We ran PBE on wurtzite CdS (under biaxial strain of +1.6% in the (0001) plane) and found that its lowest zone-center optical phonon frequency (negative if imaginary) is 43.02 cm^-1.
When Rb4CdAsP (space group R3m) (same cell size and shape as K4CdAsP) is calculated with PET-OMat-S+D3(BJ) (machine-learned potential), the lowest zone-center optical phonon frequency (negative if imaginary) is 30.99 cm^-1.
When the Ti-Rh-Co-Al compound TiRhCoAl (space group P4mm) is calculated with MACE-MPA-0 (machine-learned potential), the lowest zone-center optical phonon frequency (negative if imaginary) is 145.3 cm^-1.
We ran SevenNet-l3i5 (machine-learned potential) on SrSnF4 (space group R-3m) and found that its lowest zone-center optical phonon frequency (negative if imaginary) is -63.86 cm^-1.
When GeMn2O4 (space group Fd-3m) is calculated with SevenNet-l3i5 (machine-learned potential) (remark: not the ground state), the lowest zone-center optical phonon frequency (negative if imaginary) is 87.15 cm^-1.
When InGa3As2Sb2 (space group Cmm2) (under biaxial strain of -1% in the (001) plane) is calculated with PBE, the lowest zone-center optical phonon frequency (negative if imaginary) is 49.27 cm^-1.
When BaCaTiZrO6 (space group F-43m) is calculated with rigid-ion Morse (force field), the lowest zone-center optical phonon frequency (negative if imaginary) is -112.4 cm^-1.
When a 2D sheet of Sb2SeTe2 (-1% in-plane biaxial strain) is calculated with PBE, the lowest zone-center optical phonon frequency (negative if imaginary) is 47.03 cm^-1.
When Ge3HfTi2O9 (space group P4mm) is calculated with PBE, the lowest zone-center optical phonon frequency (negative if imaginary) is -150.4 cm^-1.
When In4Se3S (space group P3m1) is calculated with SevenNet-0+D3(BJ) (machine-learned potential), the lowest zone-center optical phonon frequency (negative if imaginary) is 18.10 cm^-1.
When LiPt2S3 (space group R-3m) is calculated with PET-OMAD-S (machine-learned potential), the lowest zone-center optical phonon frequency (negative if imaginary) is 74.69 cm^-1.
We ran MACE-MPA-0 (machine-learned potential) on the potassium rubidium lead oxide KRbPb2O3 (space group R-3m) and found that its lowest zone-center optical phonon frequency (negative if imaginary) is -121.8 cm^-1.
We ran Stillinger-Weber (force field) on the cadmium zinc selenide CdZnSe2 (space group P63mc) ((0001) in-plane biaxial strain of +3%, no out-of-plane cell relaxation) and found that its lowest zone-center optical phonon frequency (negative if imaginary) is 44.53 cm^-1.
When the silver copper selenide AgCuSe (space group Cmcm) (strained +1.8% in shear between [001] and [100]) is calculated with MACE-MPA-0+D3(BJ) (machine-learned potential), the lowest zone-center optical phonon frequency (negative if imaginary) is 37.56 cm^-1.
We ran PBE on HgZn3S4 (space group P3m1) and found that its lowest zone-center optical phonon frequency (negative if imaginary) is 30.28 cm^-1.
We ran PET-OMat-S (machine-learned potential) on Na6CSe (space group P-6m2) and found that its lowest zone-center optical phonon frequency (negative if imaginary) is 41.55 cm^-1.